DFT results

Compound	Space group	Case	Method	Remark	Result
Al$_{2}$Co$_{3}$Mn$_{3}$	P$\bar{4}$m2, tetragonal	-	DFT (PBEsol)	-	density of states within about 0.2 eV of the Fermi level 1.197 states/eV per atom; spin polarisation near the Fermi level -23.91 %; largest spin moment on one atom 2.444 μB
PtHfS$_{2}$Se$_{2}$	P2/m, monoclinic	-	r2SCAN+rVV10	-	volume 22.4 Å³/atom
Ga$_{4}$NP$_{3}$	P$\bar{4}$m2, tetragonal	shear strain of +4.5% between the [100] and [001] directions	PET-OMAD-S (machine-learned potential)	-	lowest optical phonon at the zone centre (negative if imaginary) 78.51 cm⁻¹
Mn$_{2}$Sr$_{3}$P$_{2}$As$_{2}$	C2/c, monoclinic	-	DFT (PBE)	-	net magnetic moment 0.00 μB/atom
Ir3Ge7-type Mo$_{3}$Sb$_{7}$	-	-	SevenNet-0 (machine-learned potential)	-	volume 22.5 Å³/atom
MgPd3	Pm-3m	on the lattice of MgPb3	EAM (force field)	-	elastic constant C11 -30.32 GPa; elastic constant C12 -18.89 GPa; elastic constant C44 1.26 GPa
BaAs$_{2}$	P6/mmm, hexagonal	lattice fixed to that of BaSi$_{2}$	PW91	-	density of states within about 0.2 eV of the Fermi level 0.340 states/eV per atom
Zn$_{2}$CdMgO$_{4}$	Cm, monoclinic	(001) in-plane biaxial strain of +2%, no out-of-plane cell relaxation	DFT (PBE)	-	calculated band gap 0.76 eV
GeSe	-	nanosheet	r2SCAN+rVV10	doubtful	calculated smallest direct gap 1.153 eV
LaZnKH$_{6}$	P3m1, trigonal	shear strain of +3% between the [0001] and [1$\bar{1}$00] directions	DFT (PBEsol)	-	mean distance to the nearest neighbour 1.957 Å; shortest distance from H to its first shell of neighbours 1.782 Å; longest distance from H to its first shell of neighbours 1.849 Å
TiS2	P-3m1	+0.5% biaxial strain in the (0001) plane	DFT-LDA	-	lowest optical phonon at the zone centre (negative if imaginary) 168.7 cm⁻¹
Pt6TiSi2	P-6	-3% biaxial strain in the (0001) plane	DFT (PBE)	-	volume 15.2 Å³/atom